| compound | space group | case | method | remark | result |
|---|---|---|---|---|---|
| Nb$_{x}$Gd$_{1-x}$B$_{2}$ (x = 0.25) | P6/mmm | random alloy | DFT (r2SCAN) | - | mean absolute spin magnetic moment within Gd atomic spheres 7.01 μB; mean absolute spin magnetic moment within Nb atomic spheres 0.11 μB |
| Cu3Au-type Ni$_{3}$Sn(1 1 0) | - | top layer 2 Ni, then NiSn | DFT (r2SCAN) | - | E$_{vac}$ − E$_{F}$ 4.21 eV |
| Tl3NbSe4 | I-43m | (100) surface, ending in 2 Se over Tl3Nb, from the bulk band edges | hybrid DFT (HSE06) | - | IP 6.46 eV |
| double perovskite Ba$_{2}$CaTeO$_{6}$ | - | missing O atom | r2SCAN with HSE06 band edges | further charges may be stable | no-phonon line energy for electron trapping by the defect in charge state +1 2.86 eV; d$_{FC}$ (electron capture, initial charge state +1) 1.34 eV; mean phonon energy E$_{ph}$ for capture of an electron by the +1 charge state 59 meV; lower bound to the Huang-Rhys S factor for electron capture at a centre in charge state +1 22.8; classical NMP barrier (e⁻ capture, initial charge state +1) 0.44 eV; photoluminescence peak energy for radiative recombination of a conduction-band electron with the defect in charge state +1 1.53 eV |
| Sb2S3 | C2/m | O on S's site, site 4i at 0.29 0 0.37, in the growth that favours it most | r2SCAN+rVV10 with HSE06 band edges | further charges may be stable | formation energy (E$_{F}$ = E$_{g}$/2) 0.68 eV |
| Ag2MgSnS4 | P-42m | Li on Mg's site, in the growth that favours it most | r2SCAN with HSE06 band edges | - | formation energy (E$_{F}$ = E$_{g}$/2) 0.23 eV |
| Sr$_{2}$Zn$_{2}$O$_{2}$SeS | P3m1 | missing Se atom, growth conditions giving the lowest defect formation energy | r2SCAN with HSE06 band edges | - | E$_{f}$(q = +2, E$_{F}$ = E$_{VBM}$) -1.37 eV; E$_{f}$(q = +1, E$_{F}$ = E$_{VBM}$) 0.40 eV; E$_{f}$(q = 0, E$_{F}$ = E$_{VBM}$) 1.71 eV; E$_{f}$(q = -1, E$_{F}$ = E$_{VBM}$) 4.63 eV; E$_{f}$(q = -2, E$_{F}$ = E$_{VBM}$) 8.09 eV |
| CoTi2O2(PO4)2 | P21/c | - | r2SCAN+U | - | hull distance 0.0 meV atom⁻¹; density ρ 3.60 g cm⁻³ |
| zeta phase FeZn$_{13}$ | - | neutral missing Fe atom, Fe-rich | DFT (r2SCAN) | - | energy of formation 0.92 eV |
| 6H-perovskite Ba$_{3}$MgIr$_{2}$O$_{9}$ | - | - | DFT (r2SCAN) | - | magnetization M 0.00 μB per atom |
| aluminium nitride | - | interstitial H atom next to substitutional C on the N site | hybrid DFT (HSE06) | C_N–H_i(+4) may not be converged | metastable (4+/3+) thermodynamic transition level above the valence band edge 0.51 eV; metastable (4+/3+) thermodynamic transition level below the conduction band edge 5.09 eV |
| 2H-WS2 | P63/mmc | N on S's site next to Re on W's site | DFT (r2SCAN) | the donor level of Re_W is probably too deep | E$_{bind}$ for N$_{\mathrm{S}}$[-] + Re$_{\mathrm{W}}$[+] ⇌ (N$_{\mathrm{S}}$–Re$_{\mathrm{W}}$)[0] (isolated defects minus complex) 0.47 eV |
| defect chalcopyrite zinc gallium sulfide | I-4 | substitutional Cr on the Zn site | r2SCAN with HSE06 band edges | - | emission linewidth at room temperature for electron capture by the +1 charge state 0.36 eV |
| iron arsenide sulfide(0 1 0) | P2$_{1}$/c | top layer AsS, then Fe, from the bulk band edges | DFT (r2SCAN) | - | IP 5.40 eV |
| strontium chromate(VI) | I4$_{1}$/a | missing Sr atom | hybrid DFT (HSE06) | - | (0/2-) thermodynamic transition level above the valence band edge 1.48 eV; (0/2-) thermodynamic transition level below the conduction band edge 2.37 eV |
| bismuth tetrathiophosphate(1 0 1) | Ibca | top layer BiS$_{4}$, then S, from the bulk band edges | r2SCAN+rVV10 | - | EA 4.37 eV |